HfRuSn in F-43m / r²SCAN / ΔEf: -0.36 eV/atom
ZrSn₂Se₆ in C2/m / r²SCAN+rVV10 (remark: doubtful: it includes the strain energy of another functional's geometry) / ΔEf: -0.77 eV/atom
AuSn2Sb in R3m / PET-OMAD-S (machine-learned potential) / ΔEf: -0.04 eV/atom
YInN₂ in I4₁/amd / GGA-PBEsol / ΔEf: -0.87 eV/atom
BaRu₂P₂ in I4/mmm / TM (remark: doubtful: it includes the strain energy of another functional's geometry) / ΔEf: -0.95 eV/atom
ZnMoN₂ in P6₃/mmc / DFT-LDA / ΔEf: -0.65 eV/atom
InGa₄N₃As₂ in R3m / PET-OMAD-S (machine-learned potential) / ΔEf: -0.13 eV/atom
TiRuGe in P-62m / SOGGA / ΔEf: -0.69 eV/atom
Ta2VC3 in P4/nmm / r²SCAN / ΔEf: -0.65 eV/atom
Mg₄Zn₄S₇Se in P3m1 / GGA-PBEsol / ΔEf: -1.07 eV/atom
BaMn2SbAs in I4mm / DFT-LDA (remark: not the ground state; doubtful: it includes the strain energy of another functional's geometry) / ΔEf: -0.37 eV/atom
TaIrCoNi in I-4m2 / HSE / ΔEf: -0.41 eV/atom
Y₂Mn₂CoCuGe₄ in C222 / MACE-MPA-0 (machine-learned potential) / ΔEf: -0.52 eV/atom
PdPtCl₆ in R-3 / r²SCAN / ΔEf: -0.53 eV/atom
VCu₂ in Cmcm / GGA-PBEsol / ΔEf: 0.16 eV/atom
BaInAlGe₂ in P3m1 / MACE-MPA-0 (machine-learned potential) / ΔEf: -0.31 eV/atom
ZnIn4Sb4S in R3m / GGA-PBEsol / ΔEf: -0.11 eV/atom
AgAu₃Sn in Cm / r²SCAN-L (remark: doubtful: it includes the strain energy of another functional's geometry) / ΔEf: -0.02 eV/atom
InScCu4 in F-43m / RPA@PBEsol (remark: doubtful: it includes the strain energy of another functional's geometry) / ΔEf: -0.32 eV/atom
Ti₃AlN in P4/mbm / WC (remark: doubtful: it includes the strain energy of another functional's geometry) / ΔEf: -1.16 eV/atom
Y₃C in Immm / GGA-PBEsol / ΔEf: -0.19 eV/atom
Rb₂Na₄Ag₂SO₃ in Pm / DFT-LDA / ΔEf: -1.17 eV/atom
LaAgZn₂ in F-43m / r²SCAN / ΔEf: -0.22 eV/atom
TaTiN₂ in P-62m / GGA-PBEsol / ΔEf: -1.46 eV/atom
CsKAg₂Te₂ in P-3m1 / DFT-LDA (remark: doubtful: it includes the strain energy of another functional's geometry) / ΔEf: -0.59 eV/atom
Zn₂Si₂PSb₃ in C2 / r²SCAN / ΔEf: -0.09 eV/atom
Y6Pd2LiHg3 in I4mm / MACE-MPA-0 (machine-learned potential) / ΔEf: -0.55 eV/atom
BaLaIr2Ge2 in P4mm / BEEF-vdW / ΔEf: -0.65 eV/atom
WMoCo₂ in Cmmm / GGA-PBEsol / ΔEf: 0.00 eV/atom
SnPt₃Ge₂ in P6/mmm / DFT-LDA / ΔEf: -0.24 eV/atom
Zr2S3Te in Pm / r²SCAN (remark: doubtful: it includes the strain energy of another functional's geometry) / ΔEf: -1.62 eV/atom
In3Ga2PAs4 in Imm2 / HSE / ΔEf: -0.38 eV/atom